Calculated properties

Q: What does r2SCAN+rVV10 give for N adsorbed on clean Mo(100), coverage 2.5 nm⁻² (0.79 nm² cell) (remark: from a provisional projection; r2SCAN+rVV10's magnetism here may be an artefact)?
A: The mean N-Mo ICOHP (added N bonded to 5 Mo) is -3.30 eV and the mean N-Mo bond order ICOBI (added N bonded to 5 Mo) is 0.50.